DFT results

## amorphous In-Zn oxide (In:Zn = 1:1), O atom (bonded to 2 In and 2 Zn; 2.68 Å from the defect) at interstitial H (charge -1; as a hydroxyl; nearest metals Zn at 2.3 Å, In at 2.5 Å, Zn at 2.5 Å, Zn at 2.7 Å and In at 3.0 Å)
HSE06 on r2SCAN geometries results
remark: such values missed their lab check; a learned potential made the glass; it may ionize in a larger cell; metals trap two of the electrons, and in HSE06 such forms are almost never as stable as charge +1; includes a lasting rearrangement of the glass
oxygen-17 quadrupolar coupling C_Q: 2.66 MHz

## In-Ga-Zn oxide (amorphous, 1:4:1 metal atomic ratio), O atom (bonded to 3 Ga and 1 Zn; 2.88 Å from the defect) at interstitial H (charge -1; as H on metal; nearest metals Ga at 1.6 Å, Ga at 2.1 Å, In at 3.1 Å, Ga at 3.3 Å and Ga at 3.4 Å)
HSE06 on r2SCAN geometries results
remark: such values missed their lab check; a learned potential made the glass; usually not the lowest form at this charge; includes a lasting rearrangement of the glass
oxygen-17 quadrupolar coupling C_Q: 2.95 MHz

## a-InZnO (In:Zn = 1:2), O atom (bonded to 2 In and 2 Zn; 2.97 Å from the defect) at interstitial H (charge +1; as a hydroxyl; nearest metals Zn at 2.4 Å, Zn at 2.5 Å, Zn at 2.5 Å, In at 2.6 Å and Zn at 2.6 Å)
HSE06 on r2SCAN geometries results
remark: such values missed their lab check; a learned potential made the glass
oxygen-17 quadrupolar coupling C_Q: 2.46 MHz

## amorphous In-Ga-Zn oxide (In:Ga:Zn = 2:3:1), O atom (bonded to 2 In and 2 Ga; 3.38 Å from the defect) at interstitial H (charge +1; as a hydroxyl; nearest metals Ga at 2.4 Å, Ga at 2.5 Å, Ga at 2.9 Å, Ga at 2.9 Å and In at 3.4 Å)
r2SCAN results
remark: such values missed their lab check; a learned potential made the glass
oxygen-17 quadrupolar coupling C_Q: -3.77 MHz
electric-field-gradient (EFG) asymmetry η: 0.40

## a-GaZnO (Ga:Zn = 1:1), O atom (bonded to 1 Ga and 2 Zn; 2.84 Å from the defect) at an O vacancy holding one H (charge -1; as H on metal; the missing O was bonded to 1 Ga and 3 Zn; nearest metals Ga at 1.8 Å, Zn at 2.6 Å, Zn at 2.6 Å, Zn at 2.7 Å and Ga at 2.8 Å)
HSE06 on r2SCAN geometries results
remark: such values missed their lab check; a learned potential made the glass; metals trap two of the electrons; includes a lasting rearrangement of the glass
oxygen-17 quadrupolar coupling C_Q: 3.55 MHz

## amorphous In-Ga oxide (In:Ga = 1:1), O atom (bonded to 2 In and 2 Ga; to 1 In and 2 Ga without the defect; 3.15 Å from the defect) at an O vacancy holding two H (charge 0; as two H on metals; the missing O was bonded to 2 In and 1 Ga; nearest metals Ga at 1.7 Å, In at 2.2 Å, In at 2.2 Å, In at 3.6 Å and Ga at 3.7 Å)
r2SCAN results
remark: such values missed their lab check; a learned potential made the glass
oxygen-17 quadrupolar coupling C_Q: 3.62 MHz
electric-field-gradient (EFG) asymmetry η: 0.44

## amorphous In-Zn oxide (In:Zn = 5:1), O atom (neighbours Zn at 2.01 Å (which has 3 O), In at 2.05 Å (6 O), Zn at 2.09 Å (4 O), In at 2.18 Å (6 O); 2.76 Å from the defect) at an O vacancy (charge 0; the missing O was bonded to 1 In and 2 Zn; nearest metals Zn at 1.6 Å, Zn at 1.6 Å, In at 1.8 Å, In at 3.1 Å and In at 3.6 Å)
LAK on r2SCAN geometries results
remark: such values missed their lab check; a learned potential made the glass
oxygen-17 quadrupolar coupling C_Q: 2.76 MHz
electric-field-gradient (EFG) asymmetry η: 0.84

## a-GaZnO (Ga:Zn = 5:1), O atom (bonded to 3 Ga; 3.53 Å from the defect) at an O vacancy (charge 0; the missing O was bonded to 3 Ga; nearest metals Ga at 1.2 Å, Ga at 1.7 Å, Ga at 2.6 Å, Ga at 3.1 Å and Ga at 3.1 Å)
r2SCAN results
remark: such values missed their lab check; a learned potential made the glass; includes a lasting rearrangement of the glass
oxygen-17 quadrupolar coupling C_Q: 5.34 MHz
electric-field-gradient (EFG) asymmetry η: 0.54

## a-GaZnO (Ga:Zn = 2:1), O atom (bonded to 2 Ga and 1 Zn at 1.85 to 2.00 Å), defect-free, quenched sample 3
r2SCAN results
remark: such values missed their lab check; a learned potential made the glass
oxygen-17 quadrupolar coupling C_Q: 5.23 MHz
electric-field-gradient (EFG) asymmetry η: 0.68

## In-Ga-Zn oxide (amorphous, 3:2:1 metal atomic ratio), O atom (bonded to 2 In and 1 Ga; 3.12 Å from the defect) at an O vacancy holding one H (charge -1; as H on metal; the missing O was bonded to 2 In and 2 Ga; nearest metals Ga at 1.6 Å, Ga at 1.7 Å, In at 2.5 Å, In at 2.9 Å and In at 3.5 Å)
r2SCAN results
remark: such values missed their lab check; a learned potential made the glass; metals trap two of the electrons, and in HSE06 such forms are almost never as stable as charge +1; includes a lasting rearrangement of the glass
oxygen-17 quadrupolar coupling C_Q: 5.19 MHz
electric-field-gradient (EFG) asymmetry η: 0.29

## In-Ga-Zn oxide (amorphous, 5:1:3 metal atomic ratio), O atom (bonded to 1 In and 3 Zn at 1.90 to 2.19 Å), defect-free, quenched sample 6
r2SCAN results
remark: such values missed their lab check; a learned potential made the glass
oxygen-17 quadrupolar coupling C_Q: 0.76 MHz
electric-field-gradient (EFG) asymmetry η: 0.14

## In-Ga-Zn oxide (amorphous, 10:1:1 metal atomic ratio), O atom (bonded to 4 In at 2.13 to 2.28 Å) (the lower in coupling of 2 such), defect-free, quenched sample 6
r2SCAN results
remark: such values missed their lab check; a learned potential made the glass
oxygen-17 quadrupolar coupling C_Q: -1.82 MHz
electric-field-gradient (EFG) asymmetry η: 0.46

## a-InGaO (In:Ga = 1:5), O atom (bonded to 3 Ga; 3.73 Å from the defect) at an O vacancy with one H 3.2 Å away (charge -1; as H on metal; the missing O was bonded to 3 Ga; the metals nearest to the vacant site are Ga at 1.6 Å, In at 1.8 Å, Ga at 2.1 Å, Ga at 3.1 Å and Ga at 3.4 Å)
HSE06 on r2SCAN geometries results
remark: such values missed their lab check; a learned potential made the glass; metals trap two of the electrons, and in HSE06 such forms are almost never as stable as charge +1
oxygen-17 quadrupolar coupling C_Q: 6.77 MHz

## a-GaZnO (Ga:Zn = 1:5), O atom (bonded to 1 Ga and 3 Zn; 3.23 Å from the defect) at an O vacancy (charge +2; the missing O was bonded to 4 Zn; nearest metals Zn at 1.6 Å, Zn at 1.9 Å, Zn at 2.2 Å, Zn at 2.5 Å and Zn at 3.1 Å)
LAK on r2SCAN geometries results
remark: such values missed their lab check; a learned potential made the glass; includes a lasting rearrangement of the glass
oxygen-17 quadrupolar coupling C_Q: -1.62 MHz

## Ga2O3 with an amorphous structure, O atom (bonded to 3 Ga at 1.84 to 1.89 Å) (the 4th highest in coupling of 4 such), defect-free, quenched sample 5
r2SCAN results
remark: such values missed their lab check; a learned potential made the glass
oxygen-17 quadrupolar coupling C_Q: 3.42 MHz
electric-field-gradient (EFG) asymmetry η: 0.79

## low-density a-InGaZnO4 (ρ = 5.53 g/cm³), O atom (bonded to 2 Ga and 1 Zn; 3.31 Å from the defect) at an O vacancy holding one H (charge -1; as H on metal; the missing O was bonded to 1 Ga and 2 Zn; nearest metals Zn at 1.2 Å, Zn at 1.8 Å, Ga at 1.9 Å, Zn at 3.3 Å and Ga at 3.8 Å)
r2SCAN results
remark: such values missed their lab check; a learned potential made the glass; it may ionize in a larger cell; metals trap two of the electrons, and in HSE06 such forms are almost never as stable as charge +1
oxygen-17 quadrupolar coupling C_Q: 4.42 MHz
electric-field-gradient (EFG) asymmetry η: 0.48

## amorphous In-Zn oxide (In:Zn = 1:5), O atom (bonded to 1 In and 3 Zn; 3.00 Å from the defect) at an O vacancy (charge +2; the missing O was bonded to 1 In and 3 Zn; nearest metals Zn at 2.2 Å, In at 2.3 Å, Zn at 2.3 Å, Zn at 2.5 Å and Zn at 3.3 Å)
LAK on r2SCAN geometries results
remark: such values missed their lab check; a learned potential made the glass
oxygen-17 quadrupolar coupling C_Q: -2.04 MHz

## In-Ga-Zn oxide (amorphous, 2:1:3 metal atomic ratio), O atom (bonded to 2 In and 2 Zn; 3.46 Å from the defect) at an O vacancy holding one H (charge -1; as H on metal; the missing O was bonded to 2 In and 2 Zn; nearest metals Zn at 1.7 Å, In at 1.8 Å, Zn at 2.0 Å, In at 2.4 Å and In at 3.5 Å)
HSE06 on r2SCAN geometries results
remark: such values missed their lab check; a learned potential made the glass; it may ionize in a larger cell; metals trap two of the electrons, and in HSE06 such forms are almost never as stable as charge +1
oxygen-17 quadrupolar coupling C_Q: -0.94 MHz

## a-InGaO (In:Ga = 1:2), O atom (bonded to 1 In and 2 Ga; 2.91 Å from the defect) at interstitial H (charge -1; as a hydroxyl; nearest metals Ga at 2.5 Å, Ga at 2.6 Å, In at 2.8 Å, In at 3.0 Å and In at 3.1 Å)
LAK on r2SCAN geometries results
remark: such values missed their lab check; a learned potential made the glass; metals trap two of the electrons, and in HSE06 such forms are almost never as stable as charge +1; includes a lasting rearrangement of the glass
oxygen-17 quadrupolar coupling C_Q: 5.25 MHz

## amorphous In-Ga-Zn oxide (In:Ga:Zn = 1:3:6), O atom (bonded to 2 Ga and 1 Zn; 3.77 Å from the defect) at an O vacancy (charge +2; the missing O was bonded to 1 Ga and 3 Zn; nearest metals Zn at 2.3 Å, Zn at 2.5 Å, Zn at 2.6 Å, Ga at 2.8 Å and Zn at 3.2 Å)
HSE06 on r2SCAN geometries results
remark: such values missed their lab check; a learned potential made the glass; includes a lasting rearrangement of the glass
oxygen-17 quadrupolar coupling C_Q: 5.14 MHz

## a-InZnO (In:Zn = 2:1), O atom (bonded to 2 In and 1 Zn; 3.56 Å from the defect) at an O vacancy with one H 4.4 Å away (charge -1; as H on metal; the missing O was bonded to 2 In and 2 Zn; the metals nearest to the vacant site are In at 1.8 Å, In at 2.0 Å, Zn at 2.2 Å, Zn at 3.2 Å and In at 3.5 Å)
LAK on r2SCAN geometries results
remark: such values missed their lab check; a learned potential made the glass; the structure isn't a minimum in HSE06; it may ionize in a larger cell; metals trap two of the electrons, and in HSE06 such forms are almost never as stable as charge +1
oxygen-17 quadrupolar coupling C_Q: 4.60 MHz

## In-Ga-Zn oxide (amorphous, 4:1:1 metal atomic ratio), O atom (bonded to 3 In and 1 Zn; 2.90 Å from the defect) at an O vacancy holding two H (charge +2; as one H on metal and a hydroxyl; the missing O was bonded to 3 In; nearest metals In at 2.1 Å, In at 2.1 Å, In at 2.2 Å, In at 3.0 Å and In at 3.5 Å)
HSE06 on r2SCAN geometries results
remark: such values missed their lab check; a learned potential made the glass; the structure isn't a minimum in HSE06
oxygen-17 quadrupolar coupling C_Q: -3.59 MHz

## In-Ga-Zn oxide (amorphous, 2:1:2 metal atomic ratio), O atom (bonded to 1 Ga and 3 Zn; 2.62 Å from the defect) at an O vacancy (charge +2; the missing O was bonded to 1 In and 3 Zn; nearest metals Zn at 1.9 Å, Zn at 2.4 Å, Zn at 2.4 Å, In at 2.6 Å and Zn at 3.1 Å)
r2SCAN results
remark: such values missed their lab check; a learned potential made the glass
oxygen-17 quadrupolar coupling C_Q: 3.13 MHz
electric-field-gradient (EFG) asymmetry η: 0.78

## amorphous In-Ga-Zn oxide (In:Ga:Zn = 5:1:6), O atom (bonded to 2 In and 2 Zn at 2.02 to 2.13 Å), defect-free, quenched sample 7
r2SCAN results
remark: such values missed their lab check; a learned potential made the glass
oxygen-17 quadrupolar coupling C_Q: 3.04 MHz
electric-field-gradient (EFG) asymmetry η: 0.42

## a-InGaO (In:Ga = 3:1), O atom (bonded to 4 In at 2.15 to 2.20 Å), defect-free, quenched sample 8
HSE06 on r2SCAN geometries results
remark: such values missed their lab check; a learned potential made the glass
oxygen-17 quadrupolar coupling C_Q: 1.29 MHz